First-principles data

KCsS3 (Cmc21, No. 36), H at an interstitial site / the study of a defect in HSE06 (on r2SCAN+rVV10's structures) / donor level below the CBM (HSE06) 1.87 eV / defect acceptor charge transition level (CTL) relative to E_V from the HSE06 hybrid functional 1.47 eV / HSE06 depth of the defect's deepest level from the nearer band edge 1.03 eV
YAlS3 (Pnma), P on S's site / the study of a defect in HSE06 (on r2SCAN+rVV10's structures) / donor level below the CBM (HSE06) 1.95 eV / defect acceptor charge transition level (CTL) relative to E_V from the HSE06 hybrid functional 1.25 eV / HSE06 depth of the defect's deepest level from the nearer band edge 1.25 eV
CuPbBr3 (Cmcm, No. 63), H at an interstitial site / the study of a defect in HSE06 (on r2SCAN+rVV10's structures) / donor level below the CBM (HSE06) 1.08 eV / defect acceptor charge transition level (CTL) relative to E_V from the HSE06 hybrid functional 1.60 eV / HSE06 depth of the defect's deepest level from the nearer band edge 1.08 eV
CsCl-type thallium monochloride, substitutional S on the Cl site / the study of a defect in HSE06 (on r2SCAN+rVV10's structures) / donor level below the CBM (HSE06) 1.91 eV / defect acceptor charge transition level (CTL) relative to E_V from the HSE06 hybrid functional 0.83 eV
Hf6CCl12 (R-3, No. 148), H at an interstitial site / HSE06 / donor level below the CBM (HSE06) 1.11 eV
InLaF6 (P21/m, No. 11), H at an interstitial site / the study of a defect in HSE06 (on r2SCAN's structures) / donor level below the CBM (HSE06) 1.72 eV / defect acceptor charge transition level (CTL) relative to E_V from the HSE06 hybrid functional 5.65 eV / HSE06 depth of the defect's deepest level from the nearer band edge 1.72 eV
alpha-aluminum trihydride, interstitial H / a hydrogen-like model (on r2SCAN's band mass) / donor level below the CBM (HSE06) 0.04 eV / HSE06 depth of the defect's deepest level from the nearer band edge 0.04 eV